Pr2BeSb4 [P-4m2] | r2SCAN+rVV10 | absolute value of the volume change per inserted lithium atom: 12.0 Å3